First-principles data

When the reaction tBuCOOH → O2CtBu* + H* (by O-H scission, opening one of the surface's Si-O bonds; tBuCOOH = pivalic acid) on amorphous SiO₂ surface with an OH density of 4.1 nm⁻² (supercell area 1.45 nm², p_gas = 10 Pa) is calculated with transition-state theory on rev-vdW-DF2//r2SCAN+rVV10 (remark: this method missed its lab check on sticking probabilities; one patch of a glass that a learned potential made; the product can fall back, so it assumes a further step that takes 1 s; the slab has a lower form; with estimated vibrations), the log10(r_net / s⁻¹) per site at 150 °C, competing reactions neglected is -10.1, the log10(r_net / s⁻¹) per site at 250 °C, competing reactions neglected is -11.0, the log10(r_net / s⁻¹) per site at 350 °C, competing reactions neglected is -11.6 and the log10(r_net / s⁻¹) per site at 450 °C, competing reactions neglected is -12.1.
When the band of the C-H stretch of CH3 bonded to N (the 2nd highest in wavenumber of 3 such; 2 modes per cell) at the reacting site after the step N-H* + Hf(NEtMe)4 → N-Hf(NEtMe)3* + HNEtMe on AlN(10-10) surface with each top-layer Al capped by one NH₂ and each top-layer N by one H (cell area 0.9 nm²) is calculated with r2SCAN+rVV10 (remark: noisy force constants; the product may have lower forms), the harmonic vibrational frequency of the band's lowest mode is 2954 1/cm and the highest harmonic normal-mode frequency within the band is 2970 1/cm.
When the gas-phase ion-pair formation e⁻ + Zr(iPr)(OMe)3 → Zr(iPr)(OMe)2⁺ (rearranged) + OCH3⁻ + e⁻ is calculated with r2SCAN-D4//ωB97X-D3(BJ) (remark: not checked against measurements), the thermodynamic energy threshold E_thr at 0 K is 8.84 eV.
When cyclo[CCCH₂CH₂CCHCH₂CH]* → cyclo[CCCH₂CH₂CCCH₂CH]* + H* on Ru(0001) is calculated with optB88-vdW//rev-vdW-DF2 (remark: the same calculation in rev-vdW-DF2 missed its lab check), the transition-state energy relative to the adsorbed reactant is 0.32 eV.
When the fragmentation of adsorbed CHCHCHC into CHCHC and CH adspecies on Al-terminated RuAl(100) is calculated with rev-vdW-DF2 (remark: this method missed its lab check), the transition-state energy relative to the adsorbed reactant is 1.33 eV.
When a Ga atom (neighbours O at 1.82, 1.88 and 1.89 Å; H at 1.63 Å; nearest metal Zn at 3.16 Å; 1.63 Å from the defect) at an O vacancy holding one H (charge +1; as H on metal; the missing O was bonded to 2 Ga and 1 Zn; nearest metals Ga at 1.7 Å, Zn at 1.8 Å, Ga at 2.8 Å, Zn at 3.4 Å and Ga at 3.7 Å) in low-density amorphous InGaZnO₄ (5.24 g/cm³) is calculated with DFT (r2SCAN) (remark: such values missed their lab check; a learned potential made the glass; the structure isn't a minimum in HSE06; includes a lasting rearrangement of the glass), the ⁷¹Ga QCC (C_Q) is 9.6 MHz and the quadrupolar asymmetry is 0.78.
When an N atom (bonded to 4 W of the surface) of adsorbed atomic N on adsorbate-free W(110) (coverage 0.88 × 10¹⁴ cm⁻²) is calculated with RPBE ΔSCF on r2SCAN+rVV10 geometries (remark: not checked against measurements), the ΔBE(N 1s) vs. N bonded to 3 H in gas-phase NH₃, after adding the work function Φ of the adsorbate-free surface is -4.06 eV.
We ran rev-vdW-DF2//r2SCAN+rVV10 on the reaction O-H* + HfCl4 → O-HfCl3* + HCl (first ligand exchange) on OH/NH-terminated β-Si₃N₄(0001) (6.0 OH nm⁻², 6.0 NH nm⁻²) (1.50 nm² surface cell) (remark: r2SCAN+rVV10 missed its lab check on barriers; a lower path may exist) and found that its E_a from the adsorbed state is 1.11 eV, its energy of the transition state above the separated reactants is 0.29 eV, its reverse activation barrier with an intermediate as starting state is 0.54 eV and its energetic span of the reaction path, desorption included (largest rise from any state to a later one) is 1.25 eV.
When the Σ3 (771)/(113)[1-10] asymmetric tilt grain boundary in rock-salt TiN is calculated with DFT (PBEsol) (remark: not checked against measurements), the γ_GB is 1.718 J/m2.
When monoclinic (P21/c) Hf0.5Zr0.5O2 with Ni on 6.25% of the cation sites and compensating vacancies on 3.12% of the O sites (stress-free, one quasi-random Hf15Zr15Ni2O62 cell) is calculated with hybrid DFT (HSE06) (remark: not checked against measurements), the tr(ε_∞)/3 is 4.32.
When the point defect Zn_Ga in α-gallium(III) nitride (1×10²⁰ cm⁻³ of defects in the -1 charge state, neglecting phonon-carrier scattering) is calculated with PBEsol (partly with r2SCAN force constants) + T-matrix and Boltzmann transport (remark: the same calculation in r2SCAN missed its lab check on dopants that give free carriers; the defect's scattering is probably a little low), the mode-averaged phonon-defect scattering rate at ν = 1 THz is 0.014 ns⁻¹, the mode-averaged phonon-defect scattering rate at ν = 1.5 THz is 0.067 ns⁻¹, the mode-averaged phonon-defect scattering rate at ν = 2 THz is 0.21 ns⁻¹, the mode-averaged phonon-defect scattering rate at ν = 3 THz is 1.4 ns⁻¹, the mode-averaged phonon-defect scattering rate at ν = 4 THz is 13 ns⁻¹ and the mode-averaged phonon-defect scattering rate at ν = 6 THz is 23 ns⁻¹.
We ran DFT (PBEsol) on the band of the Hf-O stretch of O bonded to two Hf (mixed with the skeletal bend at Hf bonded to two Cl and two O; one mode per cell) at the reacting site after the step O-H* + O-HfCl3* → (O)2HfCl2* + HCl (earlier: HfCl4 binds at O-H and loses Cl as HCl) on OH-covered monoclinic HfO₂(-111) (2.3 terminal OH nm⁻², 2.3 bridging OH nm⁻²) (cell area 1.3 nm²) (remark: not checked against measurements; the product may have lower forms; less sure, as it couples to atoms that were held) and found that its IR intensity per cell with the field normal to the surface is 19 km/mol.